{"compound": "Hf2Ta3Pt", "space_group": "R-3m", "method": "PET-OMAD-S (machine-learned potential)", "E_form [eV/atom]": -0.34}
{"compound": "Fe2Hf3MnSb6", "space_group": "P-31m", "method": "LAK", "remark": "doubtful: it includes the strain energy of another functional's geometry", "E_form [eV/atom]": 0.08}
{"compound": "AsCa2PSn2", "space_group": "P4mm", "method": "DFT-PBEsol", "E_form [eV/atom]": -0.76}
{"compound": "Co3TaTi4", "space_group": "P4/mmm", "method": "DFT (r2SCAN)", "remark": "doubtful: a missing or small moment may come from starting with too little spin, or none", "E_form [eV/atom]": -0.21}
{"compound": "NTi2Zr", "space_group": "Cmmm", "method": "DFT (LDA)", "E_form [eV/atom]": -1.23}
{"compound": "S12Sc6Te", "space_group": "R-3", "method": "SevenNet-0 (machine-learned potential)", "E_form [eV/atom]": -1.43}
{"compound": "Ca2I6Sn", "space_group": "C2/m", "method": "r²SCAN+rVV10", "E_form [eV/atom]": -1.68}
{"compound": "CdPd2Zn6", "space_group": "P-62m", "method": "DFT (r2SCAN)", "E_form [eV/atom]": -0.20}
{"compound": "AgKO2Tl2", "space_group": "Cm", "method": "r²SCAN+D3(BJ)-ATM", "E_form [eV/atom]": -0.70}
{"compound": "CoSrZn6", "space_group": "P4/mmm", "method": "hybrid DFT (HSE06)", "E_form [eV/atom]": -0.07}
{"compound": "Co2RuW", "space_group": "P4/mmm", "method": "RPA@r²SCAN", "remark": "doubtful: it includes the strain energy of another functional's geometry", "E_form [eV/atom]": 0.07}
{"compound": "HfMnPtTi", "space_group": "P4mm", "method": "DFT-PBEsol", "E_form [eV/atom]": -0.62}
{"compound": "Al3GaTi2", "space_group": "Cmmm", "method": "DFT (LDA)", "E_form [eV/atom]": -0.47}
{"compound": "Ge4Ru3W", "space_group": "R3", "method": "RPA@r²SCAN", "E_form [eV/atom]": -0.15}
{"compound": "Be3Hg2MgS6", "space_group": "Cm", "method": "PBEsol+D3(BJ)", "remark": "doubtful: it includes the strain energy of another functional's geometry", "E_form [eV/atom]": -0.85}
{"compound": "Ba2In2O5", "space_group": "P4/mmm", "method": "DFT-PBEsol", "E_form [eV/atom]": -2.12}
{"compound": "CrNi9W2", "space_group": "P-3m1", "method": "DFT-PBEsol", "E_form [eV/atom]": 0.02}
{"compound": "CaIr2PSi", "space_group": "I4mm", "method": "DFT-PBEsol", "E_form [eV/atom]": -0.94}
{"compound": "AlLuO8Ta2", "space_group": "Imm2", "method": "hybrid DFT (HSE06)", "E_form [eV/atom]": -3.10}
{"compound": "Be5Zr", "space_group": "P6/mmm", "method": "MS2", "E_form [eV/atom]": -0.24}
{"compound": "CdCl6RbTl", "space_group": "P312", "method": "MS-PBEl", "E_form [eV/atom]": -1.11}
{"compound": "H6HfTe3Ti2", "space_group": "Cm", "method": "DFT-PBEsol", "E_form [eV/atom]": -0.50}
{"compound": "Cu2PdY3", "space_group": "P4/mmm", "method": "PET-MAD-S 1.6 (machine-learned potential)", "E_form [eV/atom]": -0.46}
{"compound": "As2Br2Hg3", "space_group": "P-1", "method": "rVV10", "E_form [eV/atom]": -0.29}